DFT results

Formula & Case & Theory & Remark & Quadrupole coupling C_Q of ¹⁷O [MHz] & Field-gradient asymmetry η \\
\hline
low-density a-InGaZnO$_{4}$ model with ρ = 5.53 g·cm⁻³ & O atom (bonded to 1 In, 1 Ga and 1 Zn; to 2 In, 1 Ga and 1 Zn without the defect; 2.75 Å from the defect) at an O vacancy (charge +2; the missing O was bonded to 2 In and 1 Ga; nearest metals In at 2.1 Å, In at 2.5 Å, Ga at 2.6 Å, Ga at 3.2 Å and Zn at 3.6 Å) & r²SCAN & such values missed their lab check; a learned potential made the glass; includes a lasting rearrangement of the glass & 4.73 & 0.24 \\